Calculations on AlCl adsorbed on Mo(110) (A = 1.12 nm²) with rev-vdW-DF2 (remark: not checked against measurements; lies above a mixture of thinner and denser layers in rev-vdW-DF2) yield a mean adsorption energy per adsorbate (negative if bound) (3.6 per nm²) of -2.88 eV.
With optB88-vdW//rev-vdW-DF2, we obtain for tetragonal MoSi2(112) slab with Si termination and a C6H6 adsorbate layer (A = 1.24 nm²) (remark: not checked against measurements) a mean adsorption energy per adsorbate (negative if bound) (0.8 per nm²) of -0.87 eV and a mean adsorption energy per adsorbate (negative if bound) (1.6 per nm²) of -0.77 eV.
Calculations on an adlayer of C2H4 on Si-terminated MnP-type RhSi(011) (axes b < a < c) (1.58 nm² cell) with rev-vdW-DF2 (remark: not checked against measurements; lies above a mixture of thinner and denser layers in rev-vdW-DF2) yield a mean adsorption energy per adsorbate (negative if bound) (1.9 per nm²) of -1.01 eV, a mean adsorption energy per adsorbate (negative if bound) (2.5 per nm²) of -0.95 eV and a mean adsorption energy per adsorbate (negative if bound) (3.8 per nm²) of -0.95 eV.
With RPBE//rev-vdW-DF2, we obtain for NO adlayer on Si-terminated TaSi2(10-12) (A = 1.53 nm²) (remark: not checked against measurements; the surface itself rearranges; at best metastable in rev-vdW-DF2; lies above a mixture of thinner and denser layers in rev-vdW-DF2) a mean adsorption energy per adsorbate (negative if bound) (8.5 per nm²) of -1.24 eV.
With optB88-vdW//rev-vdW-DF2, we obtain for AlCl adlayer on Al-terminated Al3Ti(110) (A = 1.4 nm²) (remark: not checked against measurements; at best metastable in rev-vdW-DF2; lies above a mixture of thinner and denser layers in rev-vdW-DF2) a mean adsorption energy per adsorbate (negative if bound) (4.3 per nm²) of -1.90 eV.
With r2SCAN+rVV10//rev-vdW-DF2, we obtain for θ-CuAl2(001) slab with Al termination and a NH3 adsorbate layer (A = 1.46 nm²) (remark: not checked against measurements; at best metastable in rev-vdW-DF2; the program warned about an electronic state) a mean adsorption energy per adsorbate (negative if bound) (6.8 per nm²) of -0.57 eV.
Calculations on CH2CHCHCH2 adsorbed on Ru(0001) (A = 1.02 nm²) with RPBE//rev-vdW-DF2 yield a mean adsorption energy per adsorbate (negative if bound) (1.0 per nm²) of -1.01 eV, a mean adsorption energy per adsorbate (negative if bound) (2.0 per nm²) of -0.85 eV, a mean adsorption energy per adsorbate (negative if bound) (2.9 per nm²) of -0.73 eV and a mean adsorption energy per adsorbate (negative if bound) (3.9 per nm²) of -0.12 eV.
With r2SCAN+rVV10//rev-vdW-DF2, we obtain for surface-bound CH3 on the mixed N/Ti-terminated (100) plane of TiN (A = 1.07 nm²) (remark: not checked against measurements; the surface itself rearranges; a forced packing, past saturation) a mean adsorption energy per adsorbate (negative if bound) (11.2 per nm²) of -1.15 eV and a mean adsorption energy per adsorbate (negative if bound) (12.1 per nm²) of -0.54 eV.
Calculations on an adlayer of CO on Al/Co-terminated CoAl(110) (0.91 nm² cell) with rev-vdW-DF2 (remark: not checked against measurements; at best metastable in rev-vdW-DF2; a forced packing, past saturation; lies above a mixture of thinner and denser layers in rev-vdW-DF2) yield a mean adsorption energy per adsorbate (negative if bound) (14.3 per nm²) of -1.15 eV.
With RPBE//rev-vdW-DF2, we obtain for surface-bound CH3 on the mixed Co/Si-terminated (110) plane of CoSi2 (A = 1.21 nm²) (remark: not checked against measurements; a forced packing, past saturation) a mean adsorption energy per adsorbate (negative if bound) (13.2 per nm²) of -0.61 eV.
With r2SCAN+rVV10//rev-vdW-DF2, we obtain for CO adsorbed on Rh(111) (A = 1.01 nm²) (remark: the slab's lower magnetic state isn't used) a mean adsorption energy per adsorbate (negative if bound) (1.0 per nm²) of -2.30 eV, a mean adsorption energy per adsorbate (negative if bound) (4.0 per nm²) of -2.26 eV, a mean adsorption energy per adsorbate (negative if bound) (6.0 per nm²) of -2.22 eV, a mean adsorption energy per adsorbate (negative if bound) (7.9 per nm²) of -2.19 eV, a mean adsorption energy per adsorbate (negative if bound) (9.9 per nm²) of -2.13 eV and a mean adsorption energy per adsorbate (negative if bound) (11.9 per nm²) of -2.07 eV.
Calculations on NO adlayer on Si-terminated Mo3Si(110) (A = 1.35 nm²) with rev-vdW-DF2 (remark: not checked against measurements; the surface itself rearranges) yield a mean adsorption energy per adsorbate (negative if bound) (11.8 per nm²) of -1.97 eV, a mean adsorption energy per adsorbate (negative if bound) (13.3 per nm²) of -1.78 eV and a mean adsorption energy per adsorbate (negative if bound) (14.0 per nm²) of -1.71 eV.
Calculations on surface-bound CO on the mixed Hf/N-terminated (100) plane of HfN (A = 1.03 nm²) with optB88-vdW//rev-vdW-DF2 (remark: not checked against measurements) yield a mean adsorption energy per adsorbate (negative if bound) (1.0 per nm²) of -1.19 eV, a mean adsorption energy per adsorbate (negative if bound) (3.9 per nm²) of -1.20 eV, a mean adsorption energy per adsorbate (negative if bound) (5.8 per nm²) of -1.20 eV, a mean adsorption energy per adsorbate (negative if bound) (7.8 per nm²) of -1.20 eV, a mean adsorption energy per adsorbate (negative if bound) (9.7 per nm²) of -1.19 eV and a mean adsorption energy per adsorbate (negative if bound) (10.7 per nm²) of -1.09 eV.
Calculations on surface-bound NO on the mixed Co/Si-terminated (100) plane of CoSi (A = 1.17 nm²) with optB88-vdW//rev-vdW-DF2 (remark: not checked against measurements; a forced packing, past saturation) yield a mean adsorption energy per adsorbate (negative if bound) (15.4 per nm²) of -1.21 eV.
With rev-vdW-DF2, we obtain for an adlayer of P(CH3)3 on Cu(111) (0.9 nm² cell) a mean adsorption energy per adsorbate (negative if bound) (1.1 per nm²) of -1.46 eV, a mean adsorption energy per adsorbate (negative if bound) (2.2 per nm²) of -1.31 eV and a mean adsorption energy per adsorbate (negative if bound) (3.3 per nm²) of -1.08 eV.
Calculations on an adlayer of NO on Si-terminated TiSi(210) (axes b < c < a) (0.97 nm² cell) with r2SCAN+rVV10//rev-vdW-DF2 (remark: not checked against measurements; the surface itself rearranges; at best metastable in rev-vdW-DF2; lies above a mixture of thinner and denser layers in rev-vdW-DF2; may be too high, as it was run without spin) yield a mean adsorption energy per adsorbate (negative if bound) (8.2 per nm²) of -2.46 eV.